Simulation summary

According to PBEsol on HSE06 geometries, Y on Hf's site next to Y on Hf's site in HfO2 (space group Pca21) (charge -1, spin 1/2, about C1 symmetry, nucleus: Hf with 7 O at 2.03 to 2.28 Å, 4.51 Å from the atom with the most spin) (remark: this charge is never the stable one; the electron may be partly the host's own; the isotropic part lacks core polarization) has a Hf-177 isotropic HFCC of 0.79 MHz and a ¹⁷⁷Hf anisotropic hyperfine parameter b (A∥ = a + 2b) of 2.18 MHz.